{"formula": "gaseous HfFCl2", "case": "name: dichlorofluorohafnium", "xc": "ωB97M-V without VV10//ωB97X-D3(BJ)", "permanent dipole moment [D]": 0.02}
{"formula": "gaseous BCl(NMe2)2", "case": "name: chlorobis(dimethylamino)borane", "xc": "ωB97M-V without VV10//ωB97X-D3(BJ)", "permanent dipole moment [D]": 2.48}
{"formula": "gaseous CoC4O4, the monomer of Co2(CO)8", "case": "from the crystal with space group P21/m, 4 formula units per primitive cell", "xc": "rev-vdW-DF2", "permanent dipole moment [D]": 0.00, "minimum harmonic wave number [1/cm]": 43}
{"formula": "neutral Cd atom interacting with a neutral Ta atom in vacuum", "case": "for the lowest state found, signed by the polarity of the tantalum end", "xc": "scalar-relativistic r²SCAN", "electric dipole moment at an internuclear distance of 0.9 Å [D]": 1.14, "electric dipole moment at an internuclear distance of 1 Å [D]": 1.58, "electric dipole moment at an internuclear distance of 1.1 Å [D]": 2.20, "electric dipole moment at an internuclear distance of 1.2 Å [D]": 2.77, "electric dipole moment at an internuclear distance of 1.3 Å [D]": 3.08, "electric dipole moment at an internuclear distance of 1.4 Å [D]": 3.06}
{"formula": "neutral Kr atom interacting with a neutral Ag atom in vacuum", "case": "for the lowest state found, signed by the polarity of the silver end", "xc": "scalar-relativistic r²SCAN", "electric dipole moment at an internuclear distance of 0.3 Å [D]": 4.98, "electric dipole moment at an internuclear distance of 0.35 Å [D]": 1.95, "electric dipole moment at an internuclear distance of 0.4 Å [D]": 0.92, "electric dipole moment at an internuclear distance of 0.45 Å [D]": 1.08, "electric dipole moment at an internuclear distance of 0.5 Å [D]": 1.34, "electric dipole moment at an internuclear distance of 0.6 Å [D]": -0.05}
{"formula": "gaseous [GeBr2]2", "xc": "PBE0-D3(BJ)", "permanent dipole moment [D]": 1.31, "HOMO energy, E_HOMO [eV]": -7.56, "calculated H-L gap [eV]": 5.30, "ZPE [kJ/mol]": 10.2, "S°(298 K) [J/(mol K)]": 464, "harmonic frequency of the strongest IR band [1/cm]": 187}
{"formula": "gaseous Pt(C2H4)(CO)3", "case": "name: tricarbonyl(ethylene)platinum", "xc": "ωB97M-V without VV10//ωB97X-D3(BJ)", "permanent dipole moment [D]": 2.07}
{"formula": "gaseous RhMe(CO)4", "case": "name: tetracarbonyl(methyl)rhodium", "xc": "ωB97M-V without VV10//ωB97X-D3(BJ)", "permanent dipole moment [D]": 0.53}
{"formula": "gaseous TeMe(SiMe3)", "xc": "PBE0-D3(BJ)", "permanent dipole moment [D]": 1.81, "HOMO energy, E_HOMO [eV]": -5.79, "calculated H-L gap [eV]": 5.21, "ZPE [kJ/mol]": 389.1, "S°(298 K) [J/(mol K)]": 442, "harmonic frequency of the strongest IR band [1/cm]": 861}
{"formula": "gaseous RuO2F2", "case": "name: difluorodioxoruthenium", "xc": "ωB97M-V without VV10//ωB97X-D3(BJ)", "permanent dipole moment [D]": 1.95}
{"formula": "gaseous MoPhF5", "case": "name: pentafluoro(phenyl)molybdenum", "xc": "ωB97M-V without VV10//ωB97X-D3(BJ)", "permanent dipole moment [D]": 3.98}
{"formula": "gaseous VBr2", "xc": "PBE0-D3(BJ)", "permanent dipole moment [D]": 0.00, "HOMO energy, E_HOMO [eV]": -7.47, "calculated H-L gap [eV]": 4.24, "ZPE [kJ/mol]": 4.0, "S°(298 K) [J/(mol K)]": 313, "harmonic frequency of the strongest IR band [1/cm]": 398}
{"formula": "neutral Rh atom interacting with a neutral W atom in vacuum", "case": "for the lowest state found, signed by the polarity of the tungsten end", "xc": "scalar-relativistic r²SCAN", "electric dipole moment at an internuclear distance of 0.4 Å [D]": -0.21, "electric dipole moment at an internuclear distance of 0.45 Å [D]": 0.51, "electric dipole moment at an internuclear distance of 0.5 Å [D]": 0.71, "electric dipole moment at an internuclear distance of 0.6 Å [D]": 0.37, "electric dipole moment at an internuclear distance of 0.7 Å [D]": 0.08, "electric dipole moment at an internuclear distance of 0.8 Å [D]": 1.20}
{"formula": "gaseous MoH(CH2CHCH2)(SiH3)Cp(CO)", "xc": "ωB97X-D3(BJ)", "total dipole moment [D]": 3.37}
{"formula": "gaseous HfHF2", "case": "name: difluorohydridohafnium", "xc": "ωB97M-V without VV10//ωB97X-D3(BJ)", "permanent dipole moment [D]": 0.22}
{"formula": "gaseous AlH(SiMe3)", "case": "name: hydrido(trimethylsilyl)aluminium", "xc": "ωB97M-V without VV10//ωB97X-D3(BJ)", "permanent dipole moment [D]": 1.06}
{"formula": "gaseous PbMe", "xc": "PBE0-D3(BJ)", "remark": "spin-orbit coupling is treated only roughly", "permanent dipole moment [D]": 0.21, "HOMO energy, E_HOMO [eV]": -4.40, "calculated H-L gap [eV]": 1.77, "ZPE [kJ/mol]": 87.6, "S°(298 K) [J/(mol K)]": 272, "harmonic frequency of the strongest IR band [1/cm]": 438}
{"formula": "gaseous [Rh(CO)4]2", "xc": "PBE0-D3(BJ)", "permanent dipole moment [D]": 0.00, "HOMO energy, E_HOMO [eV]": -6.53, "calculated H-L gap [eV]": 4.27, "ZPE [kJ/mol]": 172.0, "S°(298 K) [J/(mol K)]": 634, "harmonic frequency of the strongest IR band [1/cm]": 2138}
{"formula": "gaseous GeCl2(SMe2)", "xc": "PBE0-D3(BJ)", "permanent dipole moment [D]": 5.03, "HOMO energy, E_HOMO [eV]": -7.04, "calculated H-L gap [eV]": 5.90, "ZPE [kJ/mol]": 209.8, "S°(298 K) [J/(mol K)]": 426, "harmonic frequency of the strongest IR band [1/cm]": 334}
{"formula": "gaseous cyclo[C(CH2CH3)(SiCl3)CHCHCHCH]", "xc": "PBE0-D3(BJ)", "total dipole moment [D]": 2.19, "HOMO eigenvalue [eV]": -6.83, "calculated H-L gap [eV]": 5.60, "zero-point energy [kJ/mol]": 383.7, "S°(298 K) [J/(mol K)]": 464}
{"formula": "gaseous AlC8F3H15NO, the monomer of Al2(C6H9F3NO)2(Me)4 (C6H9F3NO has SMILES CC(C)(C)N=C([O-])C(F)(F)F)", "case": "from the crystal with space group P21/c, 2 formula units per primitive cell, an ordered model of a disordered crystal", "xc": "rev-vdW-DF2", "permanent dipole moment [D]": 3.25}
{"formula": "neutral C atom interacting with a neutral Se atom in vacuum", "case": "for the lowest state found, signed by the polarity of the selenium end", "xc": "scalar-relativistic r²SCAN", "electric dipole moment at an internuclear distance of 0.125 Å [D]": 1.24, "electric dipole moment at an internuclear distance of 0.15 Å [D]": 1.01, "electric dipole moment at an internuclear distance of 0.2 Å [D]": -3.13, "electric dipole moment at an internuclear distance of 0.25 Å [D]": -2.08, "electric dipole moment at an internuclear distance of 0.3 Å [D]": -1.54, "electric dipole moment at an internuclear distance of 0.35 Å [D]": -0.19}
{"formula": "gaseous PtH(OH)Cl2(CO)2", "xc": "ωB97X-D3(BJ)", "total dipole moment [D]": 3.75}
{"formula": "gaseous [LaPh3]2", "xc": "PBE0-D3(BJ)", "permanent dipole moment [D]": 1.52, "HOMO energy, E_HOMO [eV]": -6.11, "calculated H-L gap [eV]": 4.30, "ZPE [kJ/mol]": 1410.0, "S°(298 K) [J/(mol K)]": 945, "harmonic frequency of the strongest IR band [1/cm]": 720}
{"formula": "gaseous BeEt2", "xc": "PBE0-D3(BJ)", "permanent dipole moment [D]": 0.23, "HOMO energy, E_HOMO [eV]": -7.34, "calculated H-L gap [eV]": 7.00, "ZPE [kJ/mol]": 341.6, "S°(298 K) [J/(mol K)]": 355, "harmonic frequency of the strongest IR band [1/cm]": 3031}
{"formula": "gaseous BCl2(AsH3)", "case": "name: (arsine)dichloroboron", "xc": "ωB97M-V without VV10//ωB97X-D3(BJ)", "permanent dipole moment [D]": 4.41}
{"formula": "gaseous LuBr2", "case": "name: lutetium dibromide", "xc": "ωB97M-V without VV10//ωB97X-D3(BJ)", "permanent dipole moment [D]": 2.32}
{"formula": "gaseous GeCp2", "case": "name: bis(cyclopentadienyl)germanium", "xc": "ωB97M-V without VV10//ωB97X-D3(BJ)", "permanent dipole moment [D]": 0.07}
{"formula": "gaseous [Cu(OiPr)]2", "xc": "PBE0-D3(BJ)", "permanent dipole moment [D]": 4.07, "HOMO energy, E_HOMO [eV]": -5.70, "calculated H-L gap [eV]": 4.21, "ZPE [kJ/mol]": 512.2, "S°(298 K) [J/(mol K)]": 492, "harmonic frequency of the strongest IR band [1/cm]": 1198}
{"formula": "neutral Rh atom interacting with a neutral Pt atom in vacuum", "case": "for the lowest state found, signed by the polarity of the platinum end", "xc": "scalar-relativistic r²SCAN", "electric dipole moment at an internuclear distance of 0.9 Å [D]": -1.01, "electric dipole moment at an internuclear distance of 1 Å [D]": -0.80, "electric dipole moment at an internuclear distance of 1.1 Å [D]": -0.54, "electric dipole moment at an internuclear distance of 1.2 Å [D]": -0.34, "electric dipole moment at an internuclear distance of 1.3 Å [D]": -1.03, "electric dipole moment at an internuclear distance of 1.4 Å [D]": 0.03}
{"formula": "gaseous IrH(CO)3", "case": "name: tricarbonylhydridoiridium", "xc": "ωB97M-V without VV10//ωB97X-D3(BJ)", "permanent dipole moment [D]": 0.54}
{"formula": "gaseous Ni(CO)3(N2)", "case": "name: tricarbonyl(dinitrogen)nickel", "xc": "ωB97M-V without VV10//ωB97X-D3(BJ)", "permanent dipole moment [D]": 1.23}